Simulation summary

* trigonal Hf2ZrSe6 (space group P-3m1), Se-site Cl (site 2 of 3), 1 in 24: PBE+D3(BJ) (remark: doubtful) total spin magnetic moment of the cell 0.333 μB, largest local spin magnetic moment μ_spin 0.047 μB
* monoclinic AgAl5 (space group C2/m), Ag-site Zn, 1 in 6: PET-OMAD-S (machine-learned potential) ΔE_sub 0.16 eV
* Ni2ZnGa, (110) slab, about 8 Å thick: r2SCAN meta-GGA density of states N(E) averaged over approximately EF ± 0.2 eV 0.507 states/eV per atom
* radium, (110) slab, about 11 Å thick, with Hf for the outermost Ra: rev-vdW-DF2 E_vac − EF 3.69 eV
* rock-salt PbTe (space group Fm-3m), (001) surface, 6.4 Å film: LAK electron affinity (EA) 2.82 eV; vs measured: PbTe (cubic, Fm-3m): electron affinity = 4.6 eV (298 K)
* hexagonal Nb3Te4(0001) surface (space group P63/m), 7.2 Å film: DFT (PBEsol) surface energy γ 0.97 J/m^2
* CdZnS2 (space group R3m): HSE06@PBE calculated band gap Eg 2.37 eV
* gamma-alane(001) surface, 8.6 Å film: DFT (PBE) (remark: doubtful: it includes the strain energy of another functional's geometry) surface energy γ 0.82 J/m^2
* rock-salt titanium mononitride(001) surface (space group Fm-3m), 10.6 Å film: MEAM (force field) surface energy γ 2.30 J/m^2
* rhombohedral CoCu(11-20) surface (space group R-3m), 8.6 Å film: AM05 E_vac − EF 4.26 eV
* trigonal CaZn5O6 (space group P3m1), neutral Zn vacancy (site 3 of 5), 36-atom cell: HSEsol calculated widest DOS gap near the Fermi level EF 2.367 eV, calculated gap between the highest occupied and lowest unoccupied levels 0.000 eV, largest local spin magnetic moment μ_spin 0.457 μB
* Hf2GeSiO8 (space group I-4), V substituting for Hf (site 2 of 2), 1 in 4: DFT (PBEsol) calculated widest DOS gap near the Fermi level EF 1.061 eV, calculated gap between the highest occupied and lowest unoccupied levels 0.673 eV
* rhombohedral Ti4C3N (space group R-3m), neutral N on the C site (site 2 of 2), 32-atom cell, from the pure elements: DFT (PBEsol) (remark: doubtful: it includes the strain energy of another functional's geometry) E_f -2.17 eV
* cubic ordered Ta0.5Nb0.5Co3 (space group Fm-3m), Ta-site Mo, 1 in 4: DFT (PBEsol) ΔE_sub 0.75 eV
* trigonal titanium aluminide(10-10) surface (space group P-3m1), 5.1 Å film: WC (remark: doubtful: it includes the strain energy of another functional's geometry) surface energy γ 1.56 J/m^2
* MnPTe3, P-site Be in a sheet, 1 in 6: r2SCAN meta-GGA density of states N(E) averaged over approximately EF ± 0.4 eV 0.380 states/eV per atom, spin polarization P close to the Fermi level 62.29 %, total spin magnetic moment of the cell 25.08 μB, largest local spin magnetic moment μ_spin 4.064 μB
* HfZrO4 (space group Pc), (010) surface, 5.0 Å film: SCAN E_vac − E_VBM 7.58 eV
* trigonal SnSi2Ge3 (space group P3m1), neutral Sn on the Si site (site 2 of 2), 24-atom cell: DFT (PBEsol) average outward breathing displacement of the defect's nearest neighbours 0.152 Å, max. displacement of host atoms 0.174 Å
* orthorhombic Ga2AlAs2Sb(100) surface (space group Imm2), 8.4 Å film: DFT (PBEsol) E_vac − E_VBM 4.82 eV
* ZrTi2N3 (space group P-3m1), neutral N vacancy (next to 6 Ti), 24-atom cell: WC density of states N(E) averaged over approximately EF ± 0.4 eV 0.431 states/eV per atom
* monoclinic ordered InTe0.25Se0.625S0.125 (space group Pm), ultrathin sheet, 1 layer: PBE0@PBE calculated minimum vertical band gap 2.929 eV
* monoclinic Li3PSeS3 (space group Cm): HSE06 hybrid DFT calculated widest DOS gap near the Fermi level EF 3.685 eV, calculated gap between the highest occupied and lowest unoccupied levels 3.685 eV
* monoclinic ZrPtS2Se2 (space group Pm), ultrathin sheet, 2 layers: r²SCAN+rVV10 (remark: doubtful) E_vac − E_VBM 6.15 eV
* monoclinic InAlO3(010) surface (space group Cc), 12.1 Å film: HSE06 hybrid DFT calculated band gap Eg 3.72 eV